| Compound | Space group | Functional | Remark | Mixing energy relative to Mg₂InBi and Cd₂InBi in the P4/mmm structure [meV per atom] |
|---|---|---|---|---|
| MgCdInBi intermetallic | Pmmm | optB88-vdW | doubtful: it includes the strain energy of another functional's geometry | -18.19 |